DFT results

According to PET-OMAD-S (machine-learned potential), the potassium copper arsenide K2CuAs (space group No. 63) ((001) biaxial strain, ε = -2.25%) (remark: without LO-TO splitting) has a highest optical phonon frequency at Γ of 281 cm^-1.